Calculations on Cs₂FI₃V [#71] (+2% uniaxial strain along [010]) with PET-OMat-S (machine-learned potential) yield a lowest optical phonon frequency at Γ (imaginary shown as negative) of 23.19 cm⁻¹.